AgAlF$_{5}$K in Pmmm, #47 by PET-MAD-S 1.6 (machine-learned potential) → mean atomic volume 15.0 Å^3/atom